Computed values

triclinic Al2Au8Mg in P-1, No. 2, Hg replacing Al (Hg_Al), 1/6 substitution / PBEsol / substitution energy: 1.34 eV
CsRbCd2P2 in P-3m1, Ge substituting for P, 1 in 8 / r2SCAN / substitution energy: 1.56 eV
La2Pd3AgP4 in C222, Cu substituting for Pd (4-fold site), 1 in 9 / r2SCAN / substitution energy: 0.77 eV
tetragonal Al3CoRhRu in P4mm, No. 99, Ga replacing Al (Ga_Al) (next to 4 Rh and 4 Ru), 1/12 substitution / PBEsol / substitution energy: 0.69 eV
trigonal Au3Pt2Y3 in P31m, No. 157, Gd replacing Y (Gd_Y), 1/9 substitution / r2SCAN / substitution energy: 0.20 eV
CsNpCuS3 in Cmcm, Co substituting for Cu, 1 in 6 / PBEsol (remark: doubtful) / substitution energy: 0.23 eV
tetragonal SnAg2Mg in P4/mmm, No. 123, In replacing Sn (In_Sn), 1/8 substitution / MACE-MPA-0 (machine-learned potential) / substitution energy: -0.03 eV
tetragonal InPt6Nb in P4/mmm, No. 123, Ti replacing Nb (Ti_Nb), 1/4 substitution / GAM (remark: doubtful: it includes the strain energy of another functional's geometry) / substitution energy: -0.67 eV
rhombohedral GaAg2Ba4 in R-3m, No. 166, Pb replacing Ag (Pb_Ag), 1/8 substitution / LDA (remark: doubtful: it includes the strain energy of another functional's geometry) / substitution energy: -1.09 eV
orthorhombic Nb5B2P in Fmmm, No. 69, C replacing P (C_P), 1/4 substitution / r2SCAN / substitution energy: 3.32 eV
rhombohedral SnSb2Te4 in R-3m, No. 166, Pb replacing Sn (Pb_Sn), 1/4 substitution / HSE06 (remark: doubtful: it includes the strain energy of another functional's geometry) / substitution energy: -0.31 eV
monoclinic MoTaS3Te in Pm, No. 6, N replacing S (N_S) (site 1 of 6), 1/12 substitution / vdW-DF3-opt2 / substitution energy: 1.82 eV
L12 TaIr3 in Pm-3m, Cd substituting for Ta, 1 in 8 / rMS-RPBEl (remark: doubtful: it includes the strain energy of another functional's geometry) / substitution energy: 3.85 eV
trigonal NbTa2Hf3N6 in P3m1, No. 156, O replacing N (O_N) (site 4 of 6), 1/24 substitution / SCAN+rVV10 (remark: doubtful: it includes the strain energy of another functional's geometry) / substitution energy: -0.99 eV
orthorhombic MoW6Nb in Cmmm, No. 65, Ta replacing Nb (Ta_Nb), 1/4 substitution / r²SCAN+SOC (remark: doubtful: it includes the strain energy of another functional's geometry) / substitution energy: -0.17 eV
TaW2Mo2 in R-3m, Hf substituting for W, 1 in 14 / HSE06 (remark: doubtful) / substitution energy: 0.43 eV
Pt4Pd3Al in C2/m, Cd substituting for Al, 1 in 4 / MACE-MPA-0 (machine-learned potential) / substitution energy: 2.01 eV
LaAgZn2 in Fm-3m, Sn substituting for Zn, 1 in 16 / PBEsol / substitution energy: -0.41 eV
cubic CuSbSe in P213, No. 198, Sn replacing Sb (Sn_Sb), 1/8 substitution / LDA (remark: doubtful: it includes the strain energy of another functional's geometry) / substitution energy: -0.52 eV
InBi in P-6m2, Sn substituting for In, 1 in 18 / SCAN+rVV10 (remark: doubtful: it includes the strain energy of another functional's geometry) / substitution energy: -0.10 eV
L10 RhV, Mo replacing vanadium (Mo_V), 1/16 substitution / SOGGA (remark: doubtful: it includes the strain energy of another functional's geometry) / substitution energy: 0.40 eV
rhombohedral PtV3Hf2 in R-3m, No. 166, Zn replacing Pt (Zn_Pt), 1/4 substitution / optB88-vdW (remark: doubtful: it includes the strain energy of another functional's geometry) / substitution energy: 2.35 eV
tetragonal GaCuMg2S4 in I-42m, No. 121, Se replacing S (Se_S), 1/16 substitution / r²SCAN+D3(BJ)-ATM (remark: doubtful: it includes the strain energy of another functional's geometry) / substitution energy: 0.51 eV
hexagonal InAuHf in P-6m2, No. 187, Cu replacing Au (Cu_Au), 1/12 substitution / r²SCAN+rVV10 / substitution energy: 0.53 eV
triclinic NbTiCr2N4 in P1, No. 1, C replacing N (C_N) (site 5 of 8), 1/16 substitution / r2SCAN (remark: doubtful: it includes the strain energy of another functional's geometry) / substitution energy: 1.67 eV
rhombohedral ZrHf3O in R-3m, No. 166, Ti replacing Zr (Ti_Zr), 1/7 substitution / MACE-MPA-0 (machine-learned potential) / substitution energy: 0.04 eV
trigonal AuZr3Hf3Sb2 in P31m, No. 157, Pb replacing Sb (Pb_Sb), 1/6 substitution / r2SCAN / substitution energy: 1.31 eV
tetragonal Pt12Mg3Ge in P4/mmm, No. 123, Cd replacing Mg (Cd_Mg) (site 1 of 2), 1/6 substitution / PBEsol / substitution energy: 1.61 eV
Ag3Zn4Al2 in C2/m, Pt substituting for Ag (next to 2 Ag, 4 Al and 6 Zn), 1 in 12 / r2SCAN (remark: doubtful) / substitution energy: -1.90 eV
tetragonal zirconium monosulfide in P4/nmm, No. 129, Au replacing Zr (Au_Zr), 1/16 substitution / SCAN+rVV10 (remark: doubtful: it includes the strain energy of another functional's geometry) / substitution energy: 2.38 eV
hexagonal GaMn6Ge in P-6m2, No. 187, Fe replacing Mn (Fe_Mn) (site 2 of 2), 1/18 substitution / r2SCAN (remark: doubtful: the cells may be in different spin or electronic states, so their differences needn't come from the stated change) / substitution energy: 0.92 eV
monoclinic Ge9Si5 in Cm, No. 8, Sn replacing Si (Sn_Si) (site 2 of 5), 1/15 substitution / PBEsol / substitution energy: 0.25 eV